{"compound": "protolytic elimination of CH4 from SiCl(CH3)2(OH) + H2O to form SiCl(CH3)(OH)2 in the gas phase", "method": "transition-state theory with Eckart tunneling on PW6B95-D3(BJ)//ωB97X-D3(BJ)", "remark": "the same calculation in ωB97M-V missed its lab check on rates", "log10 rate constant (cm3 molecule-1 s-1, 100 °C, high-P limit)": -37.0, "log10 rate constant (cm3 molecule-1 s-1, 200 °C, high-P limit)": -32.3, "log10 rate constant (cm3 molecule-1 s-1, 300 °C, high-P limit)": -29.3, "log10 rate constant (cm3 molecule-1 s-1, 400 °C, high-P limit)": -27.1}
{"compound": "protolytic elimination of HF from MoF6 + CH3CH2OH to form Mo(CH3CH2O)F5 in the gas phase", "method": "transition-state theory with Eckart tunneling on PBE0-D3(BJ)//ωB97X-D3(BJ)", "remark": "the same calculation in ωB97M-V missed its lab check on rates", "log10 rate constant (cm3 molecule-1 s-1, 100 °C, high-P limit)": -20.5, "log10 rate constant (cm3 molecule-1 s-1, 200 °C, high-P limit)": -19.3, "log10 rate constant (cm3 molecule-1 s-1, 300 °C, high-P limit)": -18.5, "log10 rate constant (cm3 molecule-1 s-1, 400 °C, high-P limit)": -17.9}